## SrLiP (P6̄m2)
DFT (PBEsol) results
remark: doubtful
relative permittivity εr (electronic contribution, averaged over directions): 8.529
orientationally averaged refractive index in the long-wavelength limit: 2.921

## HfAg₂BaSe₂S₂ (C2)
r2SCAN meta-GGA results
relative permittivity εr (electronic contribution, averaged over directions): 6.188
orientationally averaged refractive index in the long-wavelength limit: 2.488

## Rb2H4SeSI2 (Pmm2)
r²SCAN+D3(BJ)-ATM results
relative permittivity εr (electronic contribution, averaged over directions): 2.677
orientationally averaged refractive index in the long-wavelength limit: 1.636

## Mg2Cd3Se2S3 (Cm)
r2SCAN meta-GGA results
relative permittivity εr (electronic contribution, averaged over directions): 4.989
orientationally averaged refractive index in the long-wavelength limit: 2.234

## CsH2N (P1)
DFT-LDA results
relative permittivity εr (electronic contribution, averaged over directions): 2.926
orientationally averaged refractive index in the long-wavelength limit: 1.711

## GaInS₂Te (Cc)
DFT (PBEsol) results
relative permittivity εr (electronic contribution, averaged over directions): 7.306
orientationally averaged refractive index in the long-wavelength limit: 2.703

## Sr₂Ta₂O₇ (strontium pyrotantalate) (Cmcm), [100], [001] shear strain component = +3.38%
r2SCAN meta-GGA results
relative permittivity εr (electronic contribution, averaged over directions): 4.127
orientationally averaged refractive index in the long-wavelength limit: 2.031

## SrBaB₂Se₅ (P1)
SG4 results
relative permittivity εr (electronic contribution, averaged over directions): 4.822
orientationally averaged refractive index in the long-wavelength limit: 2.196

## Nb₂SrCaBa₂O₉ (P3̄m1)
EV93 results
relative permittivity εr (electronic contribution, averaged over directions): 4.338
orientationally averaged refractive index in the long-wavelength limit: 2.083
birefringence (ne − no): -0.111

## Sn₃SrO₄ (P6̄2c)
AK13 results
relative permittivity εr (electronic contribution, averaged over directions): 5.242
orientationally averaged refractive index in the long-wavelength limit: 2.290

## ScYO₄ (Cm), ε_biax = +2% in the (010) plane, all other strains zero
SOGGA results
relative permittivity εr (electronic contribution, averaged over directions): 4.609
orientationally averaged refractive index in the long-wavelength limit: 2.147

## Ag₃NaCl₃Br (P4/mmm)
r2SCAN meta-GGA results
relative permittivity εr (electronic contribution, averaged over directions): 4.119
orientationally averaged refractive index in the long-wavelength limit: 2.030

## CrVO4-type indium orthovanadate
r2SCAN meta-GGA results
relative permittivity εr (electronic contribution, averaged over directions): 3.864
orientationally averaged refractive index in the long-wavelength limit: 1.966

## BaO4IBr (Aea2)
r²SCAN+D3(BJ)-ATM results
relative permittivity εr (electronic contribution, averaged over directions): 3.568
orientationally averaged refractive index in the long-wavelength limit: 1.889

## NbTa₂LiO₈ (Cm)
r²SCAN+D3(BJ)-ATM results
relative permittivity εr (electronic contribution, averaged over directions): 4.274
orientationally averaged refractive index in the long-wavelength limit: 2.067

## Zn2GeO4 (I-42m)
GAM results
relative permittivity εr (electronic contribution, averaged over directions): 3.362
orientationally averaged refractive index in the long-wavelength limit: 1.833
birefringence (ne − no): 0.018
lab value: Zn2GeO4 (R-3): refractive index 1.769 (at 589 nm, middle principal value)

## Cs3H2F (P-3m1)
PBEsol+D3(BJ) results
relative permittivity εr (electronic contribution, averaged over directions): 2.883
orientationally averaged refractive index in the long-wavelength limit: 1.698
birefringence (ne − no): -0.001

## InGa₂Y₃N₆ (C2/m)
r2SCAN meta-GGA results
remark: doubtful
relative permittivity εr (electronic contribution, averaged over directions): 9.356
orientationally averaged refractive index in the long-wavelength limit: 3.059

## BaO₂ (barium dioxide) (Cmcm), uniaxial strain ε = -1.2% along [010]
DFT-LDA results
relative permittivity εr (electronic contribution, averaged over directions): 3.213
orientationally averaged refractive index in the long-wavelength limit: 1.792
lab value: unstrained BaO2 (I4/mmm): refractive index 1.85 (at 589 nm, greatest principal value)

## Zn2SnGeN4 (I-4)
DFT (PBEsol) results
remark: doubtful
relative permittivity εr (electronic contribution, averaged over directions): 7.427
orientationally averaged refractive index in the long-wavelength limit: 2.725

## InAl5N6 (P31m)
DFT (PBEsol) results
relative permittivity εr (electronic contribution, averaged over directions): 5.037
orientationally averaged refractive index in the long-wavelength limit: 2.244
birefringence (ne − no): 0.050

## ZnBeSi₂Sb₄ (I4̄)
AK13 results
relative permittivity εr (electronic contribution, averaged over directions): 11.91
orientationally averaged refractive index in the long-wavelength limit: 3.451

## Sr₄Sb₂O (I4mm)
r2SCAN meta-GGA results
remark: doubtful: two programs disagree under PBEsol
relative permittivity εr (electronic contribution, averaged over directions): 7.154
orientationally averaged refractive index in the long-wavelength limit: 2.675

## InScY₂N₄ (Cmmm)
AM05 results
remark: doubtful
relative permittivity εr (electronic contribution, averaged over directions): 10.36
orientationally averaged refractive index in the long-wavelength limit: 3.219

## AgBa₂LiP₂ (P6̄m2)
DFT (PBEsol) results
remark: doubtful
relative permittivity εr (electronic contribution, averaged over directions): 11.18
orientationally averaged refractive index in the long-wavelength limit: 3.344

## Na3ScCl6 (R-3)
r²SCAN+D3(BJ)-ATM results
relative permittivity εr (electronic contribution, averaged over directions): 2.705
orientationally averaged refractive index in the long-wavelength limit: 1.645
birefringence (ne − no): 0.038

## Sr4SnSi2GeO12 (P1)
HLE16 results
relative permittivity εr (electronic contribution, averaged over directions): 2.674
orientationally averaged refractive index in the long-wavelength limit: 1.635

## Au₂Cs₄PAs (Amm2)
DFT (PBEsol) results
remark: doubtful
relative permittivity εr (electronic contribution, averaged over directions): 7.566
orientationally averaged refractive index in the long-wavelength limit: 2.751

## Ga₂STe₂ (I4₁md)
DFT (PBEsol) results
remark: doubtful
relative permittivity εr (electronic contribution, averaged over directions): 7.555
orientationally averaged refractive index in the long-wavelength limit: 2.749

## SnCa₂Se₃ (Immm)
r²SCAN+D3(BJ)-ATM results
relative permittivity εr (electronic contribution, averaged over directions): 8.981
orientationally averaged refractive index in the long-wavelength limit: 2.997

## SrGa4Se7 (C2/c)
r²SCAN+D4 results
relative permittivity εr (electronic contribution, averaged over directions): 5.933
orientationally averaged refractive index in the long-wavelength limit: 2.436

## ZnSrOTe (P6₃mc), (101̄0) plane strained biaxially by +0.75%
r²SCAN+D3(BJ)-ATM results
relative permittivity εr (electronic contribution, averaged over directions): 5.436
orientationally averaged refractive index in the long-wavelength limit: 2.332